Computed values

According to r2SCAN meta-GGA, Ti4Co2Ni3 in C2/m has a density of states at the Fermi energy of 0.66 per eV per atom.
At the r2SCAN meta-GGA level, Ba6 Li2 O40 P12 Pb3 in P-1, triclinic shows a formation enthalpy of -2.7 eV atom⁻¹.
According to r2SCAN meta-GGA, Ac1 Fe1 I1 O6 in P312, trigonal has a net magnetization of 0.0 Bohr magnetons per atom.
According to r2SCAN meta-GGA, Cl1 H1 Yb1 in P4/nmm, tetragonal has a shear modulus μ of 31.7 GPa, a Young's modulus of elasticity of 78.3 GPa, a Poisson's ratio (μ) of 0.24, a ρ<sub>calc</sub> of 7.17 g/cm3, a bulk modulus of 46.5 GPa and a universal elastic anisotropy index of 1.5. Experimentally, it has a density of 6.875 g/cm³ (PbFCl type (matlockite), single crystal, X-ray density, single-crystal X-ray diffraction).